Ti2Co3Ir in #166 / r²SCAN (remark: doubtful: the cell and its end members may not have kept one structure) / energy of mixing ΔE_mix (reference states: TiCo2 and TiIr2, both in space group Fd-3m) -2.434 meV atom⁻¹